Crystal, Space group, Method, Energy of mixing from SnGe2O6 and SnGe2S6 in the C2 structure [meV/atom]
SnGe2S5O, P1, r2SCAN, 21.87